DFT results

compound & symmetry & theory & E_f [eV atom⁻¹] \\
\hline
HgVSbO₄ & #95 & PBE+U & -1.61 \\